DFT results

tetragonal NbZrSr2O6 in P4/mmm was studied in MACE-MPA-0 (machine-learned potential), where its volume equals 14.2 Å³/atom.

Within PBEsol, orthorhombic TiHfZr2O8 in Immm (biaxial ε∥ = +0.8%, (001) plane) is found to have a volume of 12.2 Å³/atom.